Fe4 Ga1 Zn1 [No. 12], uud state | DFT-LDA | net moment 0.50 μB per atom